With r2SCAN meta-GGA, we obtain for chalcopyrite AlAgSe2 a static dielectric constant ε0 in the Fröhlich polaron model of 8.5.

With r2SCAN meta-GGA, we obtain for Ge2O3Te (Ima2, #46) a static dielectric constant ε0 in the Fröhlich polaron model of 5.8.

Calculations on Na2PbMgO4 (P2/m) with r2SCAN meta-GGA yield a static dielectric constant ε0 in the Fröhlich polaron model of 10.6.

Calculations on ReAgO4 (Cmcm, #63) with r2SCAN meta-GGA yield a static dielectric constant ε0 in the Fröhlich polaron model of 5.3.

With r2SCAN meta-GGA, we obtain for BiGeAsO6 (P312, #149) a static dielectric constant ε0 in the Fröhlich polaron model of 25.7.